DFT results

r2SCAN predicts that SrCo₂Zn₃ (space group P6/mmm) has an optical absorption per unit volume of a small spherical particle in water between 400 and 700 nm of 21 μm²/μm³ and an optical absorption per unit volume of a small spherical particle in water between 700 and 1350 nm of 3.7 μm²/μm³.
r2SCAN predicts that ordered Ta₁.₅Nb₀.₅Co (space group Fmm2) has an optical absorption per unit volume of a small spherical particle in water between 400 and 700 nm of 11 μm²/μm³ and an optical absorption per unit volume of a small spherical particle in water between 700 and 1350 nm of 3.4 μm²/μm³.
r2SCAN gives Ag₃Ga₄ (space group C2/m) an optical absorption per unit volume of a small spherical particle in water between 400 and 700 nm of 8.2 μm²/μm³ and an optical absorption per unit volume of a small spherical particle in water between 700 and 1350 nm of 2.5 μm²/μm³.
r2SCAN predicts that V₆FeIn (space group Pm3̄) has an optical absorption per unit volume of a small spherical particle in water between 400 and 700 nm of 12 μm²/μm³ and an optical absorption per unit volume of a small spherical particle in water between 700 and 1350 nm of 3.0 μm²/μm³.
r2SCAN predicts that CoRh₃ (space group Imm2) has an optical absorption per unit volume of a small spherical particle in water between 400 and 700 nm of 7.8 μm²/μm³ and an optical absorption per unit volume of a small spherical particle in water between 700 and 1350 nm of 2.3 μm²/μm³.
r2SCAN gives CaPt2InSi (space group P4/nmm) an optical absorption per unit volume of a small spherical particle in water between 400 and 700 nm of 29 μm²/μm³ and an optical absorption per unit volume of a small spherical particle in water between 700 and 1350 nm of 5.7 μm²/μm³.
r2SCAN gives YPt₆Cu₆ (space group Immm) an optical absorption per unit volume of a small spherical particle in water between 400 and 700 nm of 15 μm²/μm³ and an optical absorption per unit volume of a small spherical particle in water between 700 and 1350 nm of 4.3 μm²/μm³.
r2SCAN predicts that Sm2Ni3Si5 (space group Ibam) has an optical absorption per unit volume of a small spherical particle in water between 400 and 700 nm of 14 μm²/μm³ and an optical absorption per unit volume of a small spherical particle in water between 700 and 1350 nm of 5.8 μm²/μm³.
r2SCAN predicts that SrAu₂InAl (space group P4/nmm) has an optical absorption per unit volume of a small spherical particle in water between 400 and 700 nm of 28 μm²/μm³ and an optical absorption per unit volume of a small spherical particle in water between 700 and 1350 nm of 4.1 μm²/μm³.
r2SCAN predicts that MgGa₂Al₂ (space group C2/c) has an optical absorption per unit volume of a small spherical particle in water between 400 and 700 nm of 3.5 μm²/μm³ and an optical absorption per unit volume of a small spherical particle in water between 700 and 1350 nm of 0.98 μm²/μm³.
r2SCAN predicts that Pd₂Ag₆Au (space group P4₂/mnm) has an optical absorption per unit volume of a small spherical particle in water between 400 and 700 nm of 28 μm²/μm³ and an optical absorption per unit volume of a small spherical particle in water between 700 and 1350 nm of 5.0 μm²/μm³.
r2SCAN gives ordered Mg₀.₇₅Cd₀.₂₅ (space group P6₃/mmc) an optical absorption per unit volume of a small spherical particle in water between 400 and 700 nm of 5.5 μm²/μm³ and an optical absorption per unit volume of a small spherical particle in water between 700 and 1350 nm of 1.5 μm²/μm³.
r2SCAN predicts that Ti₂P (space group Pnma) has an optical absorption per unit volume of a small spherical particle in water between 400 and 700 nm of 14 μm²/μm³ and an optical absorption per unit volume of a small spherical particle in water between 700 and 1350 nm of 5.0 μm²/μm³.
r2SCAN predicts that Sr₄CaGe₃ (space group I4/mcm) has an optical absorption per unit volume of a small spherical particle in water between 400 and 700 nm of 13 μm²/μm³ and an optical absorption per unit volume of a small spherical particle in water between 700 and 1350 nm of 3.5 μm²/μm³.
r2SCAN predicts that Y₄CNS₂ (space group P3̄m1) has an optical absorption per unit volume of a small spherical particle in water between 400 and 700 nm of 12 μm²/μm³ and an optical absorption per unit volume of a small spherical particle in water between 700 and 1350 nm of 12 μm²/μm³.
r2SCAN predicts that B2 DyCd has an optical absorption per unit volume of a small spherical particle in water between 400 and 700 nm of 18 μm²/μm³ and an optical absorption per unit volume of a small spherical particle in water between 700 and 1350 nm of 6.2 μm²/μm³.
r2SCAN gives SrRhZn₂ (space group Cmcm) an optical absorption per unit volume of a small spherical particle in water between 400 and 700 nm of 21 μm²/μm³ and an optical absorption per unit volume of a small spherical particle in water between 700 and 1350 nm of 6.1 μm²/μm³.
r2SCAN predicts that Sr₂NiIn₂ (space group C2/m) has an optical absorption per unit volume of a small spherical particle in water between 400 and 700 nm of 29 μm²/μm³ and an optical absorption per unit volume of a small spherical particle in water between 700 and 1350 nm of 6.3 μm²/μm³.
r2SCAN gives La7Sn3C2 (space group Cmmm) an optical absorption per unit volume of a small spherical particle in water between 400 and 700 nm of 15 μm²/μm³ and an optical absorption per unit volume of a small spherical particle in water between 700 and 1350 nm of 5.5 μm²/μm³.
r2SCAN predicts that ScMg₈ (space group I4/mmm) has an optical absorption per unit volume of a small spherical particle in water between 400 and 700 nm of 9.8 μm²/μm³ and an optical absorption per unit volume of a small spherical particle in water between 700 and 1350 nm of 2.7 μm²/μm³.
r2SCAN gives Sr₂Cu₃ZnSn₄ (space group P4̄m2) an optical absorption per unit volume of a small spherical particle in water between 400 and 700 nm of 18 μm²/μm³ and an optical absorption per unit volume of a small spherical particle in water between 700 and 1350 nm of 8.5 μm²/μm³.
r2SCAN gives WAl2 (space group P6422) an optical absorption per unit volume of a small spherical particle in water between 400 and 700 nm of 16 μm²/μm³ and an optical absorption per unit volume of a small spherical particle in water between 700 and 1350 nm of 6.0 μm²/μm³.
r2SCAN gives Au2Al2Sn (space group P63/mmc) an optical absorption per unit volume of a small spherical particle in water between 400 and 700 nm of 10 μm²/μm³ and an optical absorption per unit volume of a small spherical particle in water between 700 and 1350 nm of 4.0 μm²/μm³.
r2SCAN gives Ru5Rh (space group Amm2) an optical absorption per unit volume of a small spherical particle in water between 400 and 700 nm of 5.4 μm²/μm³ and an optical absorption per unit volume of a small spherical particle in water between 700 and 1350 nm of 2.6 μm²/μm³.
r2SCAN gives Pd₆Au₅In (space group Immm) an optical absorption per unit volume of a small spherical particle in water between 400 and 700 nm of 20 μm²/μm³ and an optical absorption per unit volume of a small spherical particle in water between 700 and 1350 nm of 5.0 μm²/μm³.
r2SCAN gives Ta5Nb4Au (space group P4/mmm) an optical absorption per unit volume of a small spherical particle in water between 400 and 700 nm of 16 μm²/μm³ and an optical absorption per unit volume of a small spherical particle in water between 700 and 1350 nm of 3.6 μm²/μm³.
r²SCAN+rVV10 predicts that LaYAg₂Sb₄ (space group P4mm) has an optical absorption per unit volume of a small spherical particle in water between 400 and 700 nm of 13 μm²/μm³ and an optical absorption per unit volume of a small spherical particle in water between 700 and 1350 nm of 6.8 μm²/μm³.
r2SCAN gives MgNiCuIn (space group F4̄3m) an optical absorption per unit volume of a small spherical particle in water between 400 and 700 nm of 16 μm²/μm³ and an optical absorption per unit volume of a small spherical particle in water between 700 and 1350 nm of 8.5 μm²/μm³.
r2SCAN gives Ho2Rh3Ge5 (space group Ibam) an optical absorption per unit volume of a small spherical particle in water between 400 and 700 nm of 14 μm²/μm³ and an optical absorption per unit volume of a small spherical particle in water between 700 and 1350 nm of 6.9 μm²/μm³.
r2SCAN gives Sr₂Au₆ZnAl (space group C2/m) an optical absorption per unit volume of a small spherical particle in water between 400 and 700 nm of 27 μm²/μm³ and an optical absorption per unit volume of a small spherical particle in water between 700 and 1350 nm of 4.5 μm²/μm³.
r2SCAN predicts that GdMg₂ (space group Fd3̄m) has an optical absorption per unit volume of a small spherical particle in water between 400 and 700 nm of 23 μm²/μm³ and an optical absorption per unit volume of a small spherical particle in water between 700 and 1350 nm of 5.5 μm²/μm³.
r2SCAN predicts that Y₄PtS₃ (space group Cmmm) has an optical absorption per unit volume of a small spherical particle in water between 400 and 700 nm of 25 μm²/μm³ and an optical absorption per unit volume of a small spherical particle in water between 700 and 1350 nm of 13 μm²/μm³.